Computed values

## Hf₃Rh₂PdGaAl₂ [Cm, No. 8]
r2SCAN+rVV10 results
electronic DOS in a window of about ±0.4 eV centered on the Fermi energy: 0.429 states/eV per atom

## MgIn₂S₂Te₂ [C2, No. 5]
r²SCAN results
remark: doubtful
hole effective mass m_h* harmonically averaged over directions: 0.428 m0

## MgYAgAu [I4/mmm, No. 139]
OFR2 results
V/N: 20.1 Å³ per atom

## Zr₄GaSnC₂(11-20) surface [P-6m2, No. 187], film thickness 6.6 Å
HSE12s results
remark: doubtful: it includes the strain energy of another functional's geometry
surface energy γ: 2.12 J/m^2